First-principles data

When Ga2Co4Mn2C (I4/mmm, #139) is calculated with DFT (r2SCAN) (remark: doubtful: it relaxed to a cell whose proportions differ from the given one's by over 8%), the net spin moment is 1.1 μB/atom.